r2SCAN shifted to the HSE06 gap predicts that the rubidium plutonium niobium oxide RbPuNbO₆ in C2 has a refractive index at 589 nm (at 17° from c) of 1.75, a refractive index at 589 nm (along b) of 1.91 and a refractive index at 589 nm (at 21° from a) of 1.98.
r2SCAN+rVV10 shifted to the HSE06 gap gives Y₂O₂IBr in P4mm a refractive index at 589 nm (across c) of 2.15 and a refractive index at 589 nm (along c) of 2.03.
r2SCAN+rVV10 shifted to the HSE06 gap predicts that the potassium silver cadmium chloride K₂AgCdCl₅ in Cmc2₁ has a refractive index at 589 nm (along a) of 1.78, a refractive index at 589 nm (along b) of 1.80 and a refractive index at 589 nm (along c) of 1.78.
r2SCAN shifted to the HSE06 gap predicts that Na4In3GaS8 in R-3m has a refractive index at 589 nm (across c) of 2.52 and a refractive index at 589 nm (along c) of 2.39.
r2SCAN+U shifted to the HSE06 gap predicts that BaCo2(P2O7)2 in P-1 has a refractive index at 589 nm (at 46° from b) of 1.80, a refractive index at 589 nm (at 36° from c) of 1.87 and a refractive index at 589 nm (at 31° from a) of 1.91.
r2SCAN shifted to the HSE06 gap predicts that the lithium dysprosium thulium sulfide Li₄DyTm₃S₈ in R3̄m has a refractive index at 589 nm (across c) of 2.47 and a refractive index at 589 nm (along c) of 2.35.
r2SCAN+rVV10 shifted to the HSE06 gap gives Na2BaH4 in Cmcm a refractive index at 589 nm (along a) of 1.89, a refractive index at 589 nm (along b) of 1.86 and a refractive index at 589 nm (along c) of 1.84.
r2SCAN+rVV10 shifted to the HSE06 gap gives the silver niobium chloride AgNbCl₆ in C2/m a refractive index at 589 nm (along b) of 2.25, a refractive index at 589 nm (at 26° from a) of 2.43 and a refractive index at 589 nm (at 41° from c) of 2.46.